[r²SCAN] MnFeCo4AlSi (P4/mmm): max. atomic moment = 3.07 μ_B, J_s = 1.32 T, spin polarization ratio at the Fermi energy (absolute value) = 99 %, energy advantage of parallel spin alignment over the best alternative arrangement = 108 meV per magnetic atom
[HSE] SnGeTe2 (R3m): theoretical min. direct gap = 1.07 eV
[r²SCAN] AlBiMgS4 (#126): V/N = 23.0 Å³/atom
[r²SCAN] GaNbO12SbScTi2 (#35), ISPIN = 1: V/N = 11.0 Å³/atom
[r²SCAN] Cr2MgO4 (#227), temperature: 300: proportion of heat-carrying phonon scattering due to four-phonon interactions in an r2SCAN BTE calculation at room temperature = 4.6 %, MFP below which phonons contribute 50% of κ_lat at room temperature (r²SCAN, BTE) = 225.2 nm
[r²SCAN] ordered GeAs1.5P0.5 (#8), (112)-oriented surface: specific surface energy = 0.50 J m-2
[r²SCAN] NbWZr7 (#146): K_0 = 98 GPa
[Boltzmann equation in r2SCAN+U] Er3Ni2O14Sb3 (#5), temperature: 300 (remark: without scattering by spins): average lattice thermal conductivity at room temperature (r2SCAN+U) = 2.69 W/(m·K), κ_lat along the lowest-conductivity axis (T = 300 K, BTE, r²SCAN+U) = 2.36 W/(m·K), ratio of maximum to minimum directional lattice thermal conductivity at room temperature from the Boltzmann transport equation with r2SCAN+U = 1.30
[r²SCAN] zircon-type ScPO4 (I41/amd), (100) surface: ionization potential (IP) = 7.93 eV
[r²SCAN] Ge3W2O12 (R-3c): highest Γ-point phonon frequency without LO–TO splitting = 1058 cm⁻¹, fraction of the full-spectrum IR intensity in the strongest line between 770 and 1250 cm⁻¹ = 22 %, IR intensity of the strongest mode between 770 and 1250 cm⁻¹ = 5447 km/mol per formula unit, ΣI_IR/V (770–1250 cm⁻¹) = 27.66 km/mol per Å³, strongest IR peak position (770–1250 cm⁻¹) = 775 cm⁻¹
[r²SCAN] Al3FeN4 (#215), (111)-oriented surface (remark: may be polar): specific surface energy = 2.53 J m-2
[HSE06+D3] SmRhS3 (Pnma) (remark: 4f levels left out): theoretical band gap = 1.29 eV